Compound; Space group; System; Theory; Remark; Result
Ca3N2; P-3m1; -; LDA; -; mean atomic volume 16 Å^3/atom
rhombohedral Ga7P4Sb3; R3m; -; PET-OMAD-S (machine-learned potential); -; lowest Γ-point phonon frequency excluding acoustic modes (imaginary reported as negative) 29.31 1/cm
orthorhombic manganese gallium tin silicide (Mn6GaSn2Si3); Cmmm; at a pressure of 8 GPa; PBEsol; without LO-TO splitting; maximum zone-center phonon frequency (no LO-TO splitting) 388 1/cm
orthorhombic Al2As3Ga2Sb; Fmm2; -; LDA; -; mean atomic volume 24 Å^3/atom
tetragonal lanthanum gold silver germanide (LaAuAgGe2); I-4m2; -; HSE06; -; DOS within ~0.2 eV of E_F 0.223 states/eV per atom
Ti6Ga2C; P4/mmm; +1% uniaxial strain along [001]; PET-MAD-S 1.6 (machine-learned potential); -; mean atomic volume 15 Å^3/atom
triclinic AlInSeTe3Zn; P1; -; r2SCAN+SOC; -; hole effective mass (harmonic mean over directions) 0.263 m₀
rhombohedral cadmium mercury zinc telluride (Cd2Hg2ZnTe5); R3m; -; Stillinger-Weber (force field); -; mean atomic volume 33 Å^3/atom
tetragonal barium scandium oxide (Ba2Sc2O5); P4/mmm; at a pressure of 6 GPa; CHGNet 0.3.0 (machine-learned potential); without LO-TO splitting; maximum zone-center phonon frequency (no LO-TO splitting) 691 1/cm
tetragonal Ti-Pt-Re compound Ti2PtRe; P4/mmm; -; MS-PBEl; -; mean atomic volume 15 Å^3/atom
tetragonal Ag-Ga-Sn compound Ag2GaSn; P4/mmm; -; MACE-MPA-0 (machine-learned potential); -; "elastic constant C11 59.88 GPa; elastic constant C12 51.01 GPa; elastic constant C13 48.22 GPa; elastic constant C33 70.90 GPa; elastic constant C44 -1.17 GPa"
tetragonal calcium scandium selenide (CaSc2Se4); I422; fixed CaAl2Se4 cell; PBEsol; doubtful; total (electronic + ionic) dielectric constant 17
wolframite-type O4ScTa; -; under uniaxial strain of -1% in the [010] direction; PBEsol; -; calculated minimum vertical band gap 4.138 eV
tetragonal GaIn2P2Sb; I-4m2; at a pressure of 2 GPa; evGW0@r2SCAN; -; calculated minimum vertical band gap 1.031 eV
monoclinic CuGa2LiS2Se2; C2; -; PBEsol; -; mean atomic volume 20 Å^3/atom
tetragonal Fe-Ru-Zn compound Fe2RuZn3; P4/mmm; fixed Fe2RuAl3 cell; r2SCAN; doubtful: it relaxed to a cell whose proportions differ from the given one's by over 8%; lowest Γ-point phonon frequency excluding acoustic modes (imaginary reported as negative) 116.5 1/cm